Computed values

[HSE06 (partly with r2SCAN force constants) + T-matrix and Boltzmann transport] 3C-silicon carbide, interstitial arsenic (As_{i}), 1E20 defects/cc, defect charge +5, free-carrier scattering off (remark: the same calculation in r2SCAN missed its lab check on dopants that give free carriers; the defect's scattering is probably a little low; may not be converged in the phonon mesh): lattice thermal conductivity at 300 K (free paths limited by boundaries to 20 nm) = 23.9 W/(m K), lattice thermal conductivity at 300 K (free paths limited by boundaries to 100 nm) = 45.3 W/(m K), lattice thermal conductivity at 300 K (free paths limited by boundaries to 1000 nm) = 79.8 W/(m K)
[PBEsol (partly with r2SCAN force constants) + T-matrix and Boltzmann transport] cubic diamond (carbon), substitutional hydrogen (H_{C}), defect charge -1, 2S = 2, H in a relaxed off-centre position, phonon-carrier scattering not included (remark: the same calculation in r2SCAN missed its lab check on dopants that give free carriers; leaves out scattering by the defect's spin or reorientation; from a small supercell, whose images affect the defect strongly): lattice thermal conductivity at 300 K (1e17 defects/cm³) = 2310 W/(m K), lattice thermal conductivity at 300 K (1e18 defects/cm³) = 2230 W/(m K), lattice thermal conductivity at 300 K (1e19 defects/cm³) = 1740 W/(m K), lattice thermal conductivity at 300 K (1e20 defects/cm³) = 816 W/(m K), lattice thermal conductivity at 300 K (1e21 defects/cm³) = 294 W/(m K)
[PBEsol (partly with r2SCAN force constants) + T-matrix and Boltzmann transport] bixbyite indium oxide, aluminum replacing indium (Al_{In}), In site with S6 symmetry, charge state +2, free-carrier scattering neglected, defect concentration 1 × 10²⁰ cm⁻³ (remark: the same calculation in r2SCAN missed its lab check on dopants that give free carriers; the defect's scattering is probably a little low; rough, as an atom is too loosely held to be harmonic): lattice thermal conductivity at 300 K (with only the defect's force-constant change) = 9.19 W/(m K)
[PBEsol (partly with r2SCAN force constants) + T-matrix and Boltzmann transport] MgO (Fm-3m), interstitial B, charge +3, no free-carrier scattering (remark: the same calculation in r2SCAN missed its lab check on dopants that give free carriers; the defect's scattering is probably a little low): lattice thermal conductivity at 300 K (1e17 defects/cm³) = 54.2 W/(m K), lattice thermal conductivity at 300 K (1e18 defects/cm³) = 53.8 W/(m K), lattice thermal conductivity at 300 K (1e19 defects/cm³) = 50.7 W/(m K), lattice thermal conductivity at 300 K (1e20 defects/cm³) = 35.2 W/(m K), lattice thermal conductivity at 300 K (1e21 defects/cm³) = 15.7 W/(m K)
[HSE06 (partly with r2SCAN force constants) + T-matrix and Boltzmann transport] α-Al2O3 (R-3c), Pb on Al's site, charge +1, no free-carrier scattering, 1e20 defects/cm³, averaged over directions (remark: the same calculation in r2SCAN missed its lab check on dopants that give free carriers; may not be converged in the phonon mesh): lattice thermal conductivity at 300 K (with only the defect's mass change) = 26.2 W/(m K)
[HSE06 (partly with r2SCAN force constants) + T-matrix and Boltzmann transport] c-boron nitride, silicon replacing nitrogen (Si_{N}), 1E20 defects/cc, defect charge -1, free-carrier scattering off (remark: the same calculation in r2SCAN missed its lab check on dopants that give free carriers; the defect's scattering is probably a little low): lattice thermal conductivity at 300 K (with only the defect's force-constant change) = 627 W/(m K)
[HSE06 (partly with r2SCAN force constants) + T-matrix and Boltzmann transport] c-boron phosphide, germanium replacing phosphorus (Ge_{P}), -1 charge state, excluding phonon scattering by free carriers (remark: the same calculation in r2SCAN missed its lab check on dopants that give free carriers): lattice thermal conductivity at 300 K (1e17 defects/cm³) = 532 W/(m K), lattice thermal conductivity at 300 K (1e18 defects/cm³) = 508 W/(m K), lattice thermal conductivity at 300 K (1e19 defects/cm³) = 397 W/(m K), lattice thermal conductivity at 300 K (1e20 defects/cm³) = 213 W/(m K), lattice thermal conductivity at 300 K (1e21 defects/cm³) = 81.9 W/(m K)
[PBEsol (partly with r2SCAN force constants) + T-matrix and Boltzmann transport] wurtzite aluminum nitride, arsenic replacing aluminum (As_{Al}), 1E20 defects/cm3 of charge -2, As relaxes away from the ideal site, no phonon scattering by carriers, direction-averaged (remark: the same calculation in r2SCAN missed its lab check on dopants that give free carriers; the defect's scattering is probably a little low; from a small supercell, whose images affect the defect strongly): lattice thermal conductivity at 300 K (with only the defect's force-constant change) = 97.6 W/(m K)
[r2SCAN + T-matrix and Boltzmann transport] ZnInGaO4 (R3m), Fe on Ga's site, ordered model, neutral, 5 unpaired electrons, 1e20 defects/cm³ (remark: this method missed its lab check; leaves out scattering by the defect's spin or reorientation; the real, disordered material conducts heat much less well): lattice thermal conductivity at 300 K (perpendicular to c) = 27.1 W/(m K), lattice thermal conductivity at 300 K (along c) = 19.6 W/(m K)
[PBEsol (partly with r2SCAN force constants) + T-matrix and Boltzmann transport] diamond cubic silicon (Fd-3m), substitutional sulfur (S_{Si}), q = +1, 1 unpaired spin, without phonon-carrier scattering (remark: the same calculation in r2SCAN missed its lab check on dopants that give free carriers; leaves out scattering by the defect's spin or reorientation; from a small supercell, whose images affect the defect strongly): lattice thermal conductivity at 300 K (1e17 defects/cm³) = 131 W/(m K), lattice thermal conductivity at 300 K (1e18 defects/cm³) = 129 W/(m K), lattice thermal conductivity at 300 K (1e19 defects/cm³) = 115 W/(m K), lattice thermal conductivity at 300 K (1e20 defects/cm³) = 71.1 W/(m K)
[HSE06 (partly with r2SCAN force constants) + T-matrix and Boltzmann transport] zinc-blende aluminum antimonide, oxygen replacing antimony (O_{Sb}), O relaxes away from the ideal site, net defect charge -1, phonon scattering by carriers not included (remark: the same calculation in r2SCAN missed its lab check on dopants that give free carriers; the defect's scattering is probably a little low): lattice thermal conductivity at 300 K (1e17 defects/cm³) = 67.8 W/(m K), lattice thermal conductivity at 300 K (1e18 defects/cm³) = 61.9 W/(m K), lattice thermal conductivity at 300 K (1e19 defects/cm³) = 37.7 W/(m K), lattice thermal conductivity at 300 K (1e20 defects/cm³) = 12.1 W/(m K)
[r2SCAN + T-matrix and Boltzmann transport] zinc-blende aluminum phosphide (F-43m), oxygen replacing phosphorus (O_{P}), O relaxes away from the ideal site, net defect charge -1, phonon scattering by carriers not included (remark: this method missed its lab check on dopants that give free carriers; the defect's scattering is probably a little low): lattice thermal conductivity at 300 K (1e17 defects/cm³) = 106 W/(m K), lattice thermal conductivity at 300 K (1e18 defects/cm³) = 104 W/(m K), lattice thermal conductivity at 300 K (1e19 defects/cm³) = 91.4 W/(m K), lattice thermal conductivity at 300 K (1e20 defects/cm³) = 49.4 W/(m K), lattice thermal conductivity at 300 K (1e21 defects/cm³) = 17.7 W/(m K)
[HSE06 (partly with r2SCAN force constants) + T-matrix and Boltzmann transport] 3C-gallium phosphide, silicon replacing phosphorus (Si_{P}), 1E20 defects/cc, defect charge -1, free-carrier scattering off (remark: the same calculation in r2SCAN missed its lab check on dopants that give free carriers; the defect's scattering is probably a little low): lattice thermal conductivity at 300 K (with only the defect's force-constant change) = 96.8 W/(m K)
[HSE06 (partly with r2SCAN force constants) + T-matrix and Boltzmann transport] wurtzite gallium nitride (P63mc), hafnium replacing gallium (Hf_{Ga}), charge state +1, free-carrier scattering neglected, directionally averaged (remark: the same calculation in r2SCAN missed its lab check on dopants that give free carriers; the defect's scattering is probably a little low; from a small supercell, whose images affect the defect strongly): lattice thermal conductivity at 300 K (1e17 defects/cm³) = 238 W/(m K), lattice thermal conductivity at 300 K (1e18 defects/cm³) = 232 W/(m K), lattice thermal conductivity at 300 K (1e19 defects/cm³) = 197 W/(m K), lattice thermal conductivity at 300 K (1e20 defects/cm³) = 107 W/(m K), lattice thermal conductivity at 300 K (1e21 defects/cm³) = 35.5 W/(m K)
[r2SCAN + T-matrix and Boltzmann transport] zinc-blende GeSi, bismuth replacing silicon (Bi_{Si}), ordered cell, defect charge +1, scattering by free carriers not included (remark: this method missed its lab check on dopants that give free carriers; the real, disordered material conducts heat much less well): lattice thermal conductivity at 300 K (1e17 defects/cm³) = 124 W/(m K), lattice thermal conductivity at 300 K (1e18 defects/cm³) = 110 W/(m K), lattice thermal conductivity at 300 K (1e19 defects/cm³) = 80.9 W/(m K), lattice thermal conductivity at 300 K (1e20 defects/cm³) = 38.5 W/(m K), lattice thermal conductivity at 300 K (1e21 defects/cm³) = 12.2 W/(m K)
[r2SCAN + T-matrix and Boltzmann transport] α-gallium oxide (R-3c), phosphorus replacing gallium (P_{Ga}), 1E20 defects/cc, defect charge +2, free-carrier scattering off (remark: this method missed its lab check on dopants that give free carriers; the defect's scattering is probably a little low): lattice thermal conductivity at 300 K (perpendicular to c) = 14.7 W/(m K), lattice thermal conductivity at 300 K (along c) = 15.6 W/(m K)